Q: What does r²SCAN give for a freestanding nanowire (growth direction [2-1-10], diameter 0.48 nm) of NbSi2 (space group P6222) (longitudinal transport at 300 K, one 6-atom Nb2Si4 unit per period) (remark: not checked against measurements; partly reconstructed from the ideal cut; gapped, so only thermal carriers conduct and the value is very unsure)?
A: The ballistic conductance is 0.0384 G₀, the area-specific ballistic conductance G_bal/A is 0.0163 ×10¹⁵ S/m², the area-normalized ballistic conductance relative to bulk is 0.0455 and the electrical conductivity normalized to the bulk value for the same constant relaxation time is 0.0332.

Task: estimate the DD-PBE0 on HSE06 geometries result for Va_O in HfO2 (space group Pca21) (charge -1, spin 1/2, on the O site with 4 Hf at a mean 2.18 Å, about C1 symmetry, nucleus: Hf with 6 O at 2.05 to 2.23 Å, 3.22 Å from the atom with the most spin) (remark: hardly checked against measurements for such a metal; the electron may be partly the host's own; the orbital term is left out, and may be large; the isotropic part lacks core polarization).
Answer: A_iso(¹⁷⁷Hf) 6.05 MHz and axial hyperfine constant b of hafnium-177 with A∥ = a + 2b 5.96 MHz

Task: estimate the harmonic transition-state theory on RPBE//rev-vdW-DF2 result for Mo(PF2)2(PF3)3(a) → Mo(PF2)(PF3)3(a) + PF2(a) on the molybdenum (110) surface (remark: the path may not begin at the reactant's pose).
Answer: log10 of the reverse rate constant in s⁻¹ at 300 °C, per site at unit coverages 4.3

Q: What does r²SCAN+rVV10 give for an isolated slab with 8 metal-atom layers built from bulk P42/nmc ZrO2 in the (100) orientation (indexed in a 3.6 × 3.6 × 5.2 Å basis, double-sided NH3 adsorption, 1 per side per 37 Å² cell) (remark: not checked against measurements; it may have no barrier to the lower form; sensitive to the arrangement of H; only metastable)?
A: The cation Bader charge averaged over cation layer 1 (layer 1 at the face with the higher vacuum level) is 2.63 e, the cation Bader charge averaged over cation layer 2 (layer 1 at the face with the higher vacuum level) is 2.67 e, the cation Bader charge averaged over cation layer 3 (layer 1 at the face with the higher vacuum level) is 2.69 e, the cation Bader charge averaged over cation layer 4 (layer 1 at the face with the higher vacuum level) is 2.69 e, the cation Bader charge averaged over cation layer 5 (layer 1 at the face with the higher vacuum level) is 2.69 e and the cation Bader charge averaged over cation layer 6 (layer 1 at the face with the higher vacuum level) is 2.68 e.

Task: estimate the PBEsol (partly with r²SCAN force constants) + T-matrix and Boltzmann transport result for Fe_C in 4H-SiC (4H, C k site, charge state +2, 2 unpaired electrons, off-site Fe, free-carrier scattering neglected, defect concentration 1×10²⁰ cm⁻³) (remark: the same calculation in r2SCAN missed its lab check on dopants that give free carriers; the defect's scattering is probably a little low; leaves out scattering by the defect's spin or reorientation; may not be converged in the phonon mesh; from a small supercell, whose images affect the defect strongly; rough, as it relaxed to another structure than r2SCAN's; that move may be an artifact of one k-point; sensitive to a small gap between the defect's levels).
Answer: in-plane (⊥ c) lattice thermal conductivity at 300 K 116 W/m·K and phonon thermal conductivity parallel to the c-axis at T = 300 K 116 W/m·K

Task: estimate the transition-state theory on r²SCAN+rVV10 result for bis(ethylbenzene)molybdenum adsorbed on a full inhibitor layer of acetic acid (bound by AcOH → C2H3O2* + ½ H2; 7.4 per nm²) on clean (110) facet of W (1.48 nm² periodic slab model) (remark: not checked against measurements; with estimated vibrations).
Answer: Arrhenius E_des for intact molecular desorption at 250 °C 0.65 eV, log10 of the attempt frequency for molecular desorption in s⁻¹ at 250 °C 18.4, lg(k_des/s⁻¹), molecular desorption, T = 150 °C 10.7 and lg(k_des/s⁻¹), molecular desorption, T = 250 °C 12.2

Task: estimate the ωB97M-V//ωB97X-D3(BJ) result for the gas-phase dissociative electron attachment e⁻ + LaHEt2 → LaHEt + C2H5⁻ (remark: not checked against measurements).
Answer: thermochemical reaction threshold ΔE(0 K) 3.00 eV

Q: What does transition-state theory on r²SCAN+rVV10 give for the reaction Ta-O + HF → Ta-F + H-O of one molecule with one Ta-O bond in amorphous Ta2O5 (at one 2.01 Å bond picked for a low transition state, with the attacked Ta bonded to 5 O, and the leaving O to 3 Ta at angles of 100° and 141° to the bond) (remark: not checked against measurements; a learned potential made the glass; the search is unsure in glasses with a metal; the attacked bond doesn't fully break; no tunnelling or back reaction)?
A: The intrinsic rate constant at 400 °C with the molecule in place at the bond (log10 of the value in s⁻¹) is 9.7, the reaction rate per bond at 400 °C in equilibrium with a gas reservoir at 1 bar (log10 of the value in s⁻¹) is 7.3, the intrinsic rate constant at 900 °C with the molecule in place at the bond (log10 of the value in s⁻¹) is 11.0 and the reaction rate per bond at 900 °C in equilibrium with a gas reservoir at 1 bar (log10 of the value in s⁻¹) is 6.5.

Q: What does PBE0-D3(BJ) give for the gas-phase reaction TaF → Ta + F (remark: spin-orbit coupling is treated only roughly)?
A: The BDE at 298 K is 551.7 kJ mol⁻¹ and the reaction entropy at 298 K and 1 bar is 105 J/(mol K).

Task: estimate the B2GP-PLYP-D3(BJ)//ωB97X-D3(BJ) result for the gas-phase dissociative electron attachment e⁻ + Zn(OMe)2 → Zn(OMe) + OCH3⁻ (remark: not checked against measurements).
Answer: thermochemical reaction threshold ΔE(0 K) 2.04 eV

Q: What does LAK on r²SCAN geometries give for an O atom (bonded to 3 In and 1 Zn; 2.85 Å from the defect) at an O vacancy holding one H (charge +1; as H on metal; the missing O was bonded to 3 In; nearest metals In at 1.8 Å, In at 2.1 Å, In at 3.5 Å, In at 3.6 Å and In at 3.6 Å) in a-In-Zn-O (cation ratio In:Zn = 2:1) (remark: such values missed their lab check; a learned potential made the glass; includes a lasting rearrangement of the glass)?
A: The NQCC C_Q for ¹⁷O is -2.63 MHz.

Task: estimate the PBEsol + Landauer transport result for the O interstitial at the (2 -3 5)/(-1 0 -1) asymmetric GB (104°) of NiSi (MnP structure) (site no. 80 of 156 in order of increasing energy from a machine-learning potential, 0.79 solutes per nm²) (remark: the same calculation in r2SCAN missed its lab check on pure metals' clean boundaries; may depend on the cell's size; may not be converged).
Answer: impurity-induced excess boundary resistance (resistance × area) 0.18 fΩ m², areal resistance 2.03 fΩ m², ⟨R⟩ for electrons impinging from the (2 -3 5) grain 53.5 %, ⟨R⟩ for electrons impinging from the (-1 0 -1) grain 57.0 % and Landauer G/A 0.2717 ×10¹⁵ S/m²